Simulation summary

[r2SCAN+rVV10] bare, unpassivated (100) TiN, surface N atom (bonded to 5 Ti, and to B of the adsorbate; level with the adsorbate-free surface's top heavy atom) beside the adsorbed product of the step BCl3 → BCl2* + Cl*, coverage 0.86 per nm² (remark: the product may have lower forms): smallest bond length d(N–Ti) = 2.12 Å, longest N-Ti bond distance = 2.24 Å, nitrogen–boron bond distance to the adsorbate = 1.47 Å